1. zinc-blende GeSi (F-43m), Mg on Ge's site, ordered model, neutral, 2 unpaired electrons: r2SCAN meta-GGA (remark: rough, as its electronic state depends on the k-points; sensitive to a small gap between the defect's levels) bond-stretching force constant k between Mg and its nearest Si neighbor 6.7 eV/Å², bond-stretching force constant between magnesium and each of its 2nd to 4th closest silicon atoms 3.8 eV/Å²